Calculated properties

Within DFT (r2SCAN), BaPt3Ag2 in P6/mmm is found to have an elastic constant C11 of 190 GPa, an elastic constant C12 of 86.9 GPa, an elastic constant C13 of 82.1 GPa, an elastic constant C33 of 235 GPa and an elastic constant C44 of 44.9 GPa. tetragonal La₂MnRh₄As₃ in #115 was studied in DFT (r2SCAN), where its largest magnetic moment from the spin density integrated over an atomic sphere equals 3.72 Bohr magnetons. Within DFT (r2SCAN), hexagonal HfTiInC in #187 is found to have an absorptive part ε2 of the interband dielectric function averaged from 800 to 2500 nm of 23. glaserite-type Cs₃NaMo₂O₈ was studied in r2SCAN shifted to the HSE06 gap, where its refractive index perpendicular to the c axis at 589 nm equals 1.80 and its refractive index at 589 nm for light polarized along c equals 1.83. YMg4In2 in P42/mnm was studied in DFT (r2SCAN), where its Re εr at 633 nm wavelength equals -9.0 and its imaginary part of the dielectric function at 633 nm equals 26. orthorhombic LuNiAl₄ in #63 was studied in DFT (r2SCAN), where its elastic constant C44 equals 60.1 GPa, its elastic constant C55 equals 90.9 GPa and its elastic constant C66 equals 74.6 GPa. Within r2SCAN+rVV10, BaAgInBi2 in I-4m2 is found to have an E_form of -0.46 eV/atom. Within DFT (r2SCAN), HfSi in Cmcm is found to have a density of states at the Fermi level with spin-orbit coupling of 0.21 per eV per atom and a cohesion energy calculated with SO coupling of 6.19 eV/atom. Experimentally, MnAlF5 (phase not stated) has an ordered moment of 4.05 μB (for Mn, 1.2 K). orthorhombic MnAlF₅ in #63 was studied in hybrid DFT (HSE06), where its largest absolute integrated magnetization in any Mn atomic sphere equals 4.20 Bohr magnetons. monoclinic YScNi₂Sb₂ in #6 was studied in DFT (r2SCAN), where its effective mass of electrons equals 0.72 m_0. Within DFT (r2SCAN), hexagonal HfFeSn in #189 is found to have a principal EFG component Vzz at the Hf site of 6.06 ×10²¹ V/m², a quadrupole asymmetry parameter for hafnium of 0.52, an abs(CQ) for Hf of 494 MHz, a highest ν_NQR(Hf) of 103 MHz, a principal EFG component Vzz at the Sn site of 9.12 ×10²¹ V/m² and a quadrupole asymmetry parameter for tin of 0.32. Within DFT (r2SCAN), orthorhombic LaZnAl₂ in #62 is found to have a Drude plasma frequency of 3.58 eV, a square root of the mean-square Fermi velocity of 4.73 ×10⁵ m/s, a ρλ of 19.3 ×10⁻¹⁶ Ω m², an ωp,min of 3.22 eV, a largest principal plasma frequency of 4.10 eV and a ρλ product along the best axis of 15.1 ×10⁻¹⁶ Ω m². cubic La₃Au₃Bi₄ in #220 was studied in r2SCAN+rVV10, where its V/N equals 27.6 Å³ per atom. The 119Sn Mössbauer spectrum of tetragonal La₂MgNi₃Sn₄ in #115 was studied in DFT (r2SCAN), where its average Mössbauer isomer shift (IS) referenced to CaSnO₃ or SnO₂ equals 1.74 mm/s. Within DFT (r2SCAN), orthorhombic Sr₅Pt₂Au₂ in #64 is found to have a density of states at the Fermi level with spin-orbit coupling of 0.49 per eV per atom. Within DFT (r2SCAN), monoclinic Bi₃O₄F in #5 is found to have a shortest Bi–O bond length of 2.08 Å and a shortest Bi–F bond length of 2.51 Å.